Crystal, Symmetry, Case, Functional, Remark, "Computed direct gap E_g,dir [eV]"
YGaAlN3, "P3m1, trigonal", -, HSE06, -, 2.913
ordered ZrS0.5Se1.5, "P3m1, trigonal", lattice fixed to that of Sn2SSe3, GW (G₀W₀@PBE), -, 1.583
cubic spinel zinc indate, -, -, PBEsol, -, 1.290
Sc2Se2Te, -, "nanosheet, isotropic in-plane strain of +3.6%", HSEsol, -, 2.422
wurtzite germanium carbide, "P6_3mc, hexagonal", at p = 3 GPa, HSE06@PBE, -, 4.093
LiScS2, "R-3m, rhombohedral", -2% (0001) biaxial strain, HSE06, -, 3.597
W2S3Se, P3m1, -, PBE0, -, 2.642
AcN (actinium mononitride), "P6_3mc, hexagonal", +0.75% (0001) biaxial strain, TPSS, doubtful: the gap is so narrow that the bands may be crossed or inverted, 0.615